Computed values

compound & symmetry & theory & polycrystalline shear wave velocity [km/s] & elastic Debye temperature θ$_{D}$ [K] \\
\hline
trigonal Al$_{6}$CN$_{5}$Ti$_{12}$ & P$\bar{3}$1m, trigonal & PET-OMat-S (machine-learned potential) & 5.028 & 695.8 \\
monoclinic Br$_{3}$ClFrK$_{2}$Rb & Pm, monoclinic & PBEsol & 1.413 & 139.0 \\
monoclinic ordered Cs$_{0.875}$Na$_{0.125}$Te & Cm, monoclinic & PET-OMat-S+D3(BJ) (machine-learned potential) & 1.228 & 116.5 \\
triclinic ordered ZnSn$_{0.75}$Ge$_{0.25}$N$_{2}$ & P1, triclinic & PET-OMat-S+D3(BJ) (machine-learned potential) & 3.344 & 471.6 \\
monoclinic ordered Mg$_{0.5}$Cd$_{0.25}$Hg$_{0.25}$Se & Cm, monoclinic & r2SCAN & 1.776 & 196.8 \\
tetragonal Au$_{8}$Cr & I4/mmm, tetragonal & PBEsol & 1.221 & 161.3 \\
tetragonal CIn$_{4}$S$_{2}$Si & I$\bar{4}$2m, tetragonal & PBE0+SOC & 2.603 & 301.5 \\
monoclinic La$_{3}$Mo$_{2}$N$_{6}$W & C2/m, monoclinic & r2SCAN & 3.769 & 511.3 \\
MnCo4Ru & Amm2 & SevenNet-l3i5 (machine-learned potential) & 3.062 & 446.6 \\
ZrTi3V6Ir2 & R3m & r2SCAN & 3.104 & 417.0 \\
CaYLuO4 & Cmc21 & MACE-MPA-0 (machine-learned potential) & 2.775 & 384.7 \\
rhombohedral AgCo$_{4}$MnSeTe$_{7}$ & R3m, rhombohedral & MACE-MPA-0 (machine-learned potential) & 1.871 & 220.3 \\
orthorhombic As$_{4}$Ni$_{2}$Sr$_{2}$TaTi & C222, orthorhombic & r2SCAN & 2.075 & 253.0 \\
Y2CrFe3Co2C2 & Fmmm & PET-OMat-S (machine-learned potential) & 3.281 & 470.4 \\
monoclinic ordered Zr$_{0.75}$Ti$_{0.25}$SiO$_{4}$ & C2, monoclinic & MACE-MPA-0+D3(BJ) (machine-learned potential) & 4.377 & 681.6 \\
orthorhombic As$_{2}$BaCaCd & Cmc2$_{1}$, orthorhombic & PBEsol & 2.334 & 255.6 \\
tetragonal AgCuI$_{4}$Mg & I$\bar{4}$, tetragonal & r2SCAN & 1.264 & 128.4 \\
monoclinic ordered Cs$_{0.5}$Rb$_{1.5}$PdSe$_{2}$ & Cm, monoclinic & SevenNet-l3i5+D3(BJ) (machine-learned potential) & 1.547 & 166.2 \\
K3Na3As2PH3 & R3 & PET-MAD-S 1.6 (machine-learned potential) & 2.009 & 232.7 \\
monoclinic AlBa$_{4}$Ca$_{8}$Pb$_{3}$ & Cm, monoclinic & PET-OMat-S (machine-learned potential) & 1.735 & 166.8 \\
triclinic Cd$_{4}$MgS$_{6}$Zn & P1, triclinic & PET-OMat-S (machine-learned potential) & 2.211 & 254.3 \\
monoclinic ordered K$_{0.5}$Rb$_{2.5}$AuBr$_{2}$ & C2/m, monoclinic & MACE-MPA-0 (machine-learned potential) & 1.302 & 124.6 \\
monoclinic K$_{2}$S$_{2}$Se$_{2}$SrZn$_{2}$ & Cm, monoclinic & SevenNet-0+D3(BJ) (machine-learned potential) & 1.834 & 206.1 \\
monoclinic ordered Ba$_{0.5}$Sr$_{0.5}$Mg$_{2}$Ti$_{2}$O$_{7}$ & Cm, monoclinic & rigid-ion Morse (force field) & 3.707 & 540.8 \\
monoclinic AuPt$_{2}$Zn & C2/c, monoclinic & PET-OMAD-S (machine-learned potential) & 1.454 & 198.6 \\
NaCaClBr2 & Cmcm & PBEsol & 1.622 & 180.6 \\
orthorhombic BiLi$_{6}$O$_{8}$Ta & Fmm2, orthorhombic & MACE-MPA-0 (machine-learned potential) & 3.061 & 465.7 \\
SrPbScBiO6 & R3 & r2SCAN & 2.551 & 352.5 \\
triclinic Ge$_{2}$Nb$_{2}$Si$_{4}$Ta & P1, triclinic & r2SCAN & 4.288 & 570.2 \\
monoclinic ordered Cd$_{0.375}$Hg$_{0.125}$Mg$_{0.5}$S$_{0.25}$Se$_{0.75}$ & Cm, monoclinic & PET-OMAD-S (machine-learned potential) & 1.703 & 192.4 \\
orthorhombic CdMgO$_{3}$Zn & Cmc2$_{1}$, orthorhombic & MACE-MPA-0 (machine-learned potential) & 2.454 & 344.8 \\
rhombohedral Ga$_{3}$O$_{6}$Ti & R3, rhombohedral & MACE-MPA-0 (machine-learned potential) & 3.499 & 536.7 \\